DFT results

* monoclinic AgCrF$_{4}$ (P2$_{1}$/c): r²SCAN+U silver phonon band centre 73 cm^-1, chromium phonon band centre 336 cm^-1, fluorine phonon band centre 305 cm^-1
* orthorhombic CaCuO$_{2}$ (Cmcm): r2SCAN shortest Cu–O distance 1.90 Å, shortest Ca–O distance 2.29 Å